First-principles data

Within RPBE//r2SCAN+rVV10, the etch step (*O)3Si(OH) + HF(g) + H2O(g) → (*O)3SiF + H2O(g) + H2O(g) (HF replacing OH, with H2O as the proton's relay) on hydroxylated α-quartz SiO2(10-10) with 7.6 vicinal silanols nm⁻² (simulation cell of 1.31 nm²) (remark: r2SCAN+rVV10 missed its lab check on barriers; the saddle may be that of another motion) is found to have an E(TS) − E(adsorbed reactants) of 1.49 eV, a saddle-point energy relative to the separated-reactant asymptote of 0.90 eV, an activation energy of the reverse reaction starting from the adsorbed products of 1.50 eV and an overall activation barrier including desorption (largest uphill energy difference from any state to a later one) of 1.49 eV.